According to RPBE ΔSCF on r2SCAN+rVV10 geometries, an N atom (bonded to 3 C, and to W of the surface) of intact adsorbed NEt3 on clean W(110) (coverage 0.88 per nm²) (remark: not checked against measurements) has a core-level N 1s binding-energy shift (relative to N bonded to 3 C in gaseous NEt3, after adding the adsorbate-free surface's work function) of 0.60 eV.
According to PBEsol ΔSCF on r2SCAN geometries, a W interstitial (Wᵢ) in wurtzite GaN (charge 0, atom: N with 1 W at 1.81 Å and 2 Ga at 1.86 to 1.98 Å, 1.8 Å from the defect) (remark: such values missed their lab check; metastable, as the same atoms form a lower defect; less sure, as charge may have moved towards the hole) has a N 1s core-level shift relative to the perfect crystal of -0.57 eV.
At the r2SCAN ΔSCF on HSE06 geometries level, an N atom (bonded to 1 H at 1.03 Å and 3 Si at 1.81 to 2.06 Å; 4.8 Å from the defect's centre; 3.2 Å into the amorphous Si3N4 from the other interface) at an N vacancy (charge +1; 5.8 Å into the amorphous Si3N4 from the interface) in a stack of SiO₂ on the Si₃N₄ substrate (remark: atoms' shifts narrowly missed their lab check; one small model of the interface; atoms move off their sites; a lower structure may be missing) shows a nitrogen 1s binding energy minus its average over the interior of the amorphous Si₃N₄ lacking the defect of 2.50 eV.
According to HSE06 ΔSCF on r2SCAN+rVV10 geometries, an N atom (bonded to 3 H, and to In of the surface) of intact adsorbed NH3 on bare (110) face of InP (coverage 0.68 per nm²) (remark: not checked against measurements) has a ΔEB(N 1s) relative to N bound to 3 H in NH₃(g) of -0.38 eV.